r²SCANh predicts that Ga$_{15}$TiSn$_7$IrO$_{40}$ in P1, #1 has a formation energy from the elements of -1.9 eV/atom. r²SCAN+rVV10 predicts that Ge2SeS3 in P2/c has a formation energy from the elements of -0.3 eV/atom.